Simulation summary

RbCu2TaS4 in Pbcm; r2SCAN; magnetization M 0.00 Bohr magnetons per atom
hexagonal Th2(CN2)N2 in P63/mmc, no. 194; r2SCAN; magnetization M 0.00 Bohr magnetons per atom
hexagonal HgXe3 in P63/mmc, no. 194; r2SCAN+rVV10; magnetization M 0.00 Bohr magnetons per atom
rhombohedral phosphorus oxybromide in R3m, no. 160; r2SCAN+rVV10; magnetization M 0.00 Bohr magnetons per atom
orthorhombic lithium tetrabromoaluminate in Cmcm, no. 63; LDA; magnetization M 0.00 Bohr magnetons per atom
orthorhombic manganese cobalt boride MnCo2B4 in Immm, no. 71; r2SCAN; magnetization M 0.00 Bohr magnetons per atom
monoclinic barium copper gold telluride BaCuAu2Te3 in P21/m, no. 11; r2SCAN; magnetization M 0.00 Bohr magnetons per atom
rhombohedral NaCa3SbO6 in R-3c, no. 167; r2SCAN; magnetization M 0.00 Bohr magnetons per atom
YF3 in P-3m1; r2SCAN; magnetization M 0.00 Bohr magnetons per atom
rhombohedral barium scandium protactinium oxide Ba2ScPaO6 in R-3, no. 148; r2SCAN+rVV10; magnetization M 0.00 Bohr magnetons per atom
half-Heusler TiRhSb; r2SCAN; magnetization M 0.00 Bohr magnetons per atom
cubic actinium ruthenium hydride AcRuH3 in Pm-3m, no. 221; PBEsol; magnetization M 0.00 Bohr magnetons per atom
Ag3GaTe2I2 in P-4m2; r2SCAN+rVV10; magnetization M 0.00 Bohr magnetons per atom
hexagonal lithium copper nitride Li5CuN2 in P6/mmm, no. 191; r2SCAN; magnetization M 0.00 Bohr magnetons per atom
tetragonal tantalum digermanide in I4/mcm, no. 140; r2SCAN+rVV10; magnetization M 0.00 Bohr magnetons per atom
orthorhombic stannous fluoride in Cmcm, no. 63; rev-vdW-DF2; magnetization M 0.00 Bohr magnetons per atom